Computed values

formula, symmetry, system, method, result
TiCuAl4, P3m1, -, DFT-PBEsol, volume 15.3 Å³ per atom
K2HfRuO6, Fm-3m, -, DFT-PBEsol, net magnetic moment 0.02 μB per atom
WH, P63/mmc, -1.5% biaxial strain in the (0001) plane, DFT (LDA), "density of states within about 0.2 eV of the Fermi level 0.335 states/eV per atom; mean Fermi velocity 4.907 10⁵ m/s; energy relative to the unstrained cell 7.395 meV/atom; mean in-plane stress, positive in tension -9.312 GPa"
HgLi2SiSe4, "I-42m, no. 121", -, TASK, computed smallest direct gap 2.275 eV
CoNi3Pd2, P3m1, on the lattice of CoNi3Cu2, DFT (LDA), net magnetic moment 0.62 μB per atom
Mg2Zn2STe3, Pmm2, -, DFT-HSE06, computed band gap 2.06 eV
MoW2TaP4, "Pmm2, no. 25", -, DFT-PBEsol, resistivity at 300 K 17.2 μΩ cm
AlSnY2C, "P4/mmm, no. 123", -, DFT-HSE06, bulk modulus 94 GPa
Ga2Mn2YC, "P4/mmm, no. 123", -1% uniaxial strain along [100], OFR2, net magnetic moment 0.82 μB per atom
ZrSi2O6, "C2/m, no. 12", -, MACE-MPA-0 (machine-learned potential), shear modulus (Hill average) 118.1 GPa; Young's modulus (Hill average) 299.2 GPa; Poisson's ratio (Hill average) 0.266; longitudinal speed of sound in a polycrystal 9.098 km/s; transverse speed of sound in a polycrystal 5.135 km/s; elastic Debye temperature 788.7 K
InGaAl2Sb4, P-4m2, -, DFT-r2SCAN, formation energy -0.24 eV per atom
ordered Sr0.5Ca1.5P, "R-3m, no. 166", -, rVV10, density of states within about 0.4 eV of the Fermi level 0.556 states/eV per atom; shear modulus (Hill average) 10.44 GPa; Young's modulus (Hill average) 26.65 GPa; elastic constant C11 54.67 GPa; elastic constant C12 16.63 GPa; elastic constant C13 7.60 GPa